DFT results

In4N2PSb (P3m1), (0001)-plane biaxial strain: -1%; HSEsol; volume: 21.0 Å³/atom